{"compound": "ZnIn2SnO6", "space_group": "R3", "method": "G₀W₀@r²SCAN, before the exciton", "calculated band gap by G0W0, before the exciton [eV]": 3.32}